DFT results

Compound & Case & Method & Remark & Result \\
\hline
Ru(CH3CH)* on Ru(10-11) & - & rev-vdW-DF2 & this method missed its lab check & formation energy with Ru(s), CH4(g) and H2(g) as reference states 1.79 eV \\
N on O's site in amorphous InGaZnO4 of low density (4.75 g/cm³) & at an O site originally bonded to Ga at 1.83 Å, Ga at 1.85 Å, Zn at 1.90 Å, Fermi level at the conduction band minimum, against ½N2 and ½O2 & hybrid DFT (HSE06) & a learned potential made the glass; not checked against measurements, and a related check on crystals missed; a single hole may be bound too weakly; one site in one model & formation energy at charge 0 4.71 eV \\
BF adsorbed on Mo(321) already carrying 23.4 B adatoms per square nanometre & cell cross-section 1.11 nm^2 & rev-vdW-DF2 & this method missed its lab check on clean surfaces; the layer has a lower arrangement that the search missed & formation energy (gas-phase references: BH3, HF, H2) -2.53 eV; ΔΔE_ads vs. clean surface (positive = weaker binding) 0.27 eV \\
CCHCHCCHC(C)O* on Rh(211) & - & r²SCAN+rVV10//rev-vdW-DF2 & the same calculation in rev-vdW-DF2 missed its lab check; the slab's lower magnetic state isn't used & formation energy (gas-phase references: CH4, H2O, H2) 8.07 eV \\